DFT (r2SCAN) run on hexagonal Sc₂RuIn₃ [P6₃/mmc, no. 194] finished: mean Bader basin volume V_Bader of Sc = 13.9 Å^3, mean Bader basin volume V_Bader of Ru = 25.5 Å^3, mean Bader basin volume V_Bader of In = 23.6 Å^3
DFT (r2SCAN) run on orthorhombic MgZrZn₆ [Amm2, no. 38] finished: mean Bader basin volume V_Bader of Mg = 6.1 Å^3, mean Bader basin volume V_Bader of Zr = 15.7 Å^3, mean Bader basin volume V_Bader of Zn = 17.7 Å^3
DFT (r2SCAN) run on tetragonal Ca₆As₂ON [P4/mmm, no. 123] finished: mean Bader basin volume V_Bader of Ca = 14.2 Å^3, mean Bader basin volume V_Bader of As = 44.7 Å^3, mean Bader basin volume V_Bader of O = 15.3 Å^3, mean Bader basin volume V_Bader of N = 18.2 Å^3
DFT (r2SCAN) run on tetragonal MnCu₁₂Zn₃ [P4/mmm, no. 123] finished: mean Bader basin volume V_Bader of Mn = 11.1 Å^3, mean Bader basin volume V_Bader of Cu = 12.2 Å^3, mean Bader basin volume V_Bader of Zn = 11.7 Å^3
DFT (r2SCAN) run on tetragonal lutetium vanadate (LuVO₄) [P4/nbm, no. 125] finished: mean Bader basin volume V_Bader of Lu = 11.5 Å^3, mean Bader basin volume V_Bader of V = 6.7 Å^3, mean Bader basin volume V_Bader of O = 12.2 Å^3
DFT (r2SCAN) run on LaRhIrAl5 [Imm2] finished: mean Bader basin volume V_Bader of La = 22.7 Å^3, mean Bader basin volume V_Bader of Rh = 34.9 Å^3, mean Bader basin volume V_Bader of Ir = 38.2 Å^3, mean Bader basin volume V_Bader of Al = 10.3 Å^3
DFT (r2SCAN) run on RaSc2Si3O10 [P21/m] finished: mean Bader basin volume V_Bader of Ra = 27.0 Å^3, mean Bader basin volume V_Bader of Sc = 8.8 Å^3, mean Bader basin volume V_Bader of Si = 2.7 Å^3, mean Bader basin volume V_Bader of O = 14.9 Å^3
DFT (r2SCAN) run on monoclinic Sc₆GeP₂S₃ [C2/m, no. 12] finished: mean Bader basin volume V_Bader of Sc = 10.8 Å^3, mean Bader basin volume V_Bader of Ge = 28.4 Å^3, mean Bader basin volume V_Bader of P = 26.9 Å^3, mean Bader basin volume V_Bader of S = 25.8 Å^3
DFT (r2SCAN) run on Zr3TiNb3N8 [R-3m] finished: mean Bader basin volume V_Bader of Zr = 10.9 Å^3, mean Bader basin volume V_Bader of Ti = 7.5 Å^3, mean Bader basin volume V_Bader of Nb = 11.1 Å^3, mean Bader basin volume V_Bader of N = 12.5 Å^3
DFT (r2SCAN) run on Sr2AgZnF8 [P-1] finished: mean Bader basin volume V_Bader of Ag = 16.5 Å^3, mean Bader basin volume V_Bader of Sr = 16.2 Å^3, mean Bader basin volume V_Bader of Zn = 10.5 Å^3, mean Bader basin volume V_Bader of F = 14.8 Å^3
DFT (r2SCAN) run on orthorhombic BiSc₆S₄ [Cmcm, no. 63] finished: mean Bader basin volume V_Bader of Bi = 40.5 Å^3, mean Bader basin volume V_Bader of Sc = 12.6 Å^3, mean Bader basin volume V_Bader of S = 25.1 Å^3
DFT (r2SCAN) run on orthorhombic perovskite EuNbO₃ finished: mean Bader basin volume V_Bader of Eu = 17.4 Å^3, mean Bader basin volume V_Bader of Nb = 9.9 Å^3, mean Bader basin volume V_Bader of O = 12.5 Å^3
DFT (r2SCAN) run on IrPt5 [C2/m] finished: mean Bader basin volume V_Bader of Ir = 14.7 Å^3, mean Bader basin volume V_Bader of Pt = 15.2 Å^3
r2SCAN+rVV10 run on monoclinic Y₆SnP₂Te₃ [C2/m, no. 12] finished: mean Bader basin volume V_Bader of Y = 16.4 Å^3, mean Bader basin volume V_Bader of Sn = 39.7 Å^3, mean Bader basin volume V_Bader of P = 32.7 Å^3, mean Bader basin volume V_Bader of Te = 40.3 Å^3
DFT (r2SCAN) run on orthorhombic TaRuB [Pbam, no. 55] finished: mean Bader basin volume V_Bader of Ta = 12.0 Å^3, mean Bader basin volume V_Bader of Ru = 15.6 Å^3, mean Bader basin volume V_Bader of B = 8.6 Å^3
DFT (r2SCAN) run on tetragonal Pd₄CuAu [P4/mmm, no. 123] finished: mean Bader basin volume V_Bader of Pd = 15.2 Å^3, mean Bader basin volume V_Bader of Cu = 10.9 Å^3, mean Bader basin volume V_Bader of Au = 16.9 Å^3
r2SCAN+rVV10 run on triclinic C₇H₁₄N₄OS [P1̄, no. 2] finished: mean Bader basin volume V_Bader of C = 8.6 Å^3, mean Bader basin volume V_Bader of H = 5.7 Å^3, mean Bader basin volume V_Bader of O = 16.1 Å^3, mean Bader basin volume V_Bader of N = 12.9 Å^3, mean Bader basin volume V_Bader of S = 31.5 Å^3
DFT (r2SCAN) run on cubic AgPd₅Se₈ [F4̄3m, no. 216] finished: mean Bader basin volume V_Bader of Ag = 22.8 Å^3, mean Bader basin volume V_Bader of Pd = 17.4 Å^3, mean Bader basin volume V_Bader of Se = 24.0 Å^3
r2SCAN+U run on monoclinic CaMn₂O₆ [C2/m, no. 12] finished: mean Bader basin volume V_Bader of Ca = 12.1 Å^3, mean Bader basin volume V_Bader of Mn = 6.5 Å^3, mean Bader basin volume V_Bader of O = 13.5 Å^3
DFT (r2SCAN) run on Ni3SiB [C2/m] finished: mean Bader basin volume V_Bader of Ni = 10.6 Å^3, mean Bader basin volume V_Bader of Si = 10.4 Å^3, mean Bader basin volume V_Bader of B = 6.6 Å^3
r2SCAN+rVV10 run on Cs3AcSb2O6 [P-3m1] finished: mean Bader basin volume V_Bader of Cs = 34.5 Å^3, mean Bader basin volume V_Bader of Ac = 21.4 Å^3, mean Bader basin volume V_Bader of Sb = 28.4 Å^3, mean Bader basin volume V_Bader of O = 16.9 Å^3
DFT (r2SCAN) run on monoclinic La₂Ru₂Sn₂N [C2/m, no. 12] finished: mean Bader basin volume V_Bader of La = 22.7 Å^3, mean Bader basin volume V_Bader of Ru = 20.7 Å^3, mean Bader basin volume V_Bader of Sn = 26.9 Å^3, mean Bader basin volume V_Bader of N = 12.0 Å^3
DFT (r2SCAN) run on ZrTiCoIr [F-43m] finished: mean Bader basin volume V_Bader of Zr = 12.6 Å^3, mean Bader basin volume V_Bader of Ti = 10.1 Å^3, mean Bader basin volume V_Bader of Co = 15.5 Å^3, mean Bader basin volume V_Bader of Ir = 25.2 Å^3
DFT (r2SCAN) run on tetragonal YFe₄As₂ [P4₂/mnm, no. 136] finished: mean Bader basin volume V_Bader of Y = 15.0 Å^3, mean Bader basin volume V_Bader of Fe = 12.6 Å^3, mean Bader basin volume V_Bader of As = 20.5 Å^3
DFT (r2SCAN) run on monoclinic Ba₂IrO₄ [P2₁/c, no. 14] finished: mean Bader basin volume V_Bader of Ba = 24.7 Å^3, mean Bader basin volume V_Bader of Ir = 18.1 Å^3, mean Bader basin volume V_Bader of O = 15.1 Å^3
r2SCAN+rVV10 run on triclinic C₁₄H₄Br₁₀ [P1̄, no. 2] finished: mean Bader basin volume V_Bader of C = 9.4 Å^3, mean Bader basin volume V_Bader of H = 5.6 Å^3, mean Bader basin volume V_Bader of Br = 32.2 Å^3
DFT (r2SCAN) run on tetragonal YB₂C [P4₂/mbc, no. 135] finished: mean Bader basin volume V_Bader of Y = 13.4 Å^3, mean Bader basin volume V_Bader of B = 7.8 Å^3, mean Bader basin volume V_Bader of C = 14.2 Å^3
r2SCAN+U+rVV10 run on Sn2VF8 [C2/m] finished: mean Bader basin volume V_Bader of Sn = 21.1 Å^3, mean Bader basin volume V_Bader of V = 6.5 Å^3, mean Bader basin volume V_Bader of F = 14.4 Å^3
DFT (r2SCAN) run on tetragonal Pd₉PtGa₂ [P4/mmm, no. 123] finished: mean Bader basin volume V_Bader of Pd = 15.1 Å^3, mean Bader basin volume V_Bader of Pt = 17.1 Å^3, mean Bader basin volume V_Bader of Ga = 11.8 Å^3
r2SCAN+rVV10 run on La4SnBi2Se [P2/m] finished: mean Bader basin volume V_Bader of La = 25.0 Å^3, mean Bader basin volume V_Bader of Sn = 44.5 Å^3, mean Bader basin volume V_Bader of Bi = 45.9 Å^3, mean Bader basin volume V_Bader of Se = 37.1 Å^3
DFT (r2SCAN) run on orthorhombic AuSb₂P [Pmm2, no. 25] finished: mean Bader basin volume V_Bader of Au = 24.0 Å^3, mean Bader basin volume V_Bader of Sb = 22.8 Å^3, mean Bader basin volume V_Bader of P = 22.5 Å^3
r2SCAN+rVV10 run on orthorhombic BaCa₃Pt [Pmn2₁, no. 31] finished: mean Bader basin volume V_Bader of Ba = 40.8 Å^3, mean Bader basin volume V_Bader of Ca = 31.8 Å^3, mean Bader basin volume V_Bader of Pt = 61.0 Å^3